Calculated properties

compound & case & functional & remark & result \\
\hline
reconstruction of clean monoclinic HfO2(001) in which 2 F were then put in place of O at 8.5 per nm² & recoil ejection of F from the surface, kick along the outward normal to the F atom, which has 3 F-Hf bonds to the surface and lies 2.54 Å below the highest atom, 1.06 nm² cell at 0 K, one trajectory after a recoil of 16.88 eV & r²SCAN molecular dynamics & - & gain in potential energy (at 45.11 fs) 9.84 eV; gain in potential energy (at 58.26 fs) 11.01 eV; gain in potential energy (at 72.76 fs) 10.67 eV; gain in potential energy (at 88.09 fs) 9.80 eV \\
bare p(2×2)-reconstructed Si0.5Ge0.5(100) surface with buckled dimers & one impact of a neutral 25 eV Ar atom, incident along the normal, on a line that passes 0.80 Å from Ge at the top and 1.81 Å from Ge 1.5 Å below the top, slab at 0 K, depths below the host's highest atom, negative above it & r²SCAN molecular dynamics & one trajectory, not a mean & gain in potential energy (at 520.4 fs) 8.85 eV \\
bare Al(100) & one impact of a neutral 50 eV Ar atom, incident along the normal, aimed at a point 0.1 Å from the highest Al atom, on a line that passes 0.10 Å from Al at the top and 1.90 Å from Al 2.1 Å below the top, slab at 0 K, depths below the host's highest atom, negative above it & r²SCAN molecular dynamics & one trajectory, not a mean & gain in potential energy (at 296.1 fs) 5.81 eV \\
α-cristobalite SiO2(101) with 4.9 single silanols per nm² after addition of 2.5 HCl per nm² & recoil ejection of H3O from the surface, kick along the outward normal to the group H3O as a whole, which has no covalent bonds to the surface and whose O lies 0.99 Å below the highest atom, 1.63 nm² cell at 0 K, one trajectory after a recoil of 1.678 eV & r²SCAN molecular dynamics & may be off, as the trajectory didn't conserve energy well & gain in potential energy (at 13.3 fs) 0.17 eV; gain in potential energy (at 26.8 fs) 0.30 eV; gain in potential energy (at 40.48 fs) 0.47 eV; gain in potential energy (at 57.08 fs) 0.59 eV; gain in potential energy (at 76.22 fs) 0.75 eV; gain in potential energy (at 96.54 fs) 0.75 eV \\
initially bare TiN(100), after adding 8.4 O per nm² & one impact of a neutral 25 eV Ar atom, incident along the normal, on a line that passes 1.91 Å from O 0.2 Å above the top and 0.89 Å from N 2.0 Å below the top, slab at 0 K, depths below the host's highest atom, negative above it & r²SCAN molecular dynamics & one trajectory, not a mean & gain in potential energy (at 39.2 fs) 14.60 eV; gain in potential energy (at 129 fs) 13.33 eV; gain in potential energy (at 208.9 fs) 10.94 eV; gain in potential energy (at 258.9 fs) 8.90 eV; gain in potential energy (at 334.5 fs) 8.32 eV; gain in potential energy (at 376.6 fs) 7.82 eV \\
clean Si(100)-p(2×2) with buckled dimers & one impact of a neutral 50 eV Xe atom, incident along the normal, aimed at a point 0.1 Å from the highest Si atom, on a line that passes 0.10 Å from Si at the top and 1.82 Å from Si 1.4 Å below the top, slab at 0 K, depths below the host's highest atom, negative above it & r²SCAN molecular dynamics & one trajectory, not a mean & gain in potential energy (at 1.3 fs) 0.00 eV; gain in potential energy (at 8.9 fs) 0.13 eV; gain in potential energy (at 16.5 fs) 0.80 eV; gain in potential energy (at 24.2 fs) 2.59 eV; gain in potential energy (at 32.2 fs) 7.74 eV; gain in potential energy (at 34 fs) 8.47 eV \\
a-InGaZnO4 with OH (reconstructed) & recoil ejection of In from the surface, kick along the outward normal to the In atom, which has 6 In-O bonds to the surface and lies 2.19 Å below the highest atom, 1.16 nm² cell at 0 K, one trajectory after a recoil of 10.3 eV & r²SCAN molecular dynamics & may be off, as the trajectory didn't conserve energy well; a learned potential made the glass & gain in potential energy (at 13.3 fs) 1.16 eV; gain in potential energy (at 26.8 fs) 2.48 eV; gain in potential energy (at 41.8 fs) 4.00 eV; gain in potential energy (at 59.8 fs) 4.98 eV; gain in potential energy (at 83.8 fs) 6.03 eV; gain in potential energy (at 116.8 fs) 6.75 eV \\
β-Si3N4(0001) with 6.0 NH2 and 6.0 NH per nm², then modified (added HF: 1.3 per nm²) & recoil ejection of NH3 from the surface, kick along the outward normal to the group NH3 as a whole, which has no covalent bonds to the surface and whose N lies 0.64 Å below the highest atom, 1.50 nm² cell at 0 K, one trajectory after a recoil of 0.4487 eV & r²SCAN molecular dynamics & may be off, as the trajectory didn't conserve energy well & gain in potential energy (at 23.8 fs) 0.07 eV; gain in potential energy (at 49.3 fs) 0.17 eV; gain in potential energy (at 79.3 fs) 0.25 eV \\
clean Mo(100) + 1.3 N/nm² & recoil ejection of MoN from the surface, kick along the outward normal to the group MoN as a whole with ligands that it shared with its neighbours, which has 9 Mo-Mo and 4 N-Mo bonds to the surface and whose Mo lies 0.60 Å below the highest atom, 0.79 nm² cell at 0 K, one trajectory after a recoil of 8.047 eV & r²SCAN molecular dynamics & - & gain in potential energy (at 190.84 fs) 6.17 eV; gain in potential energy (at 202.06 fs) 6.89 eV \\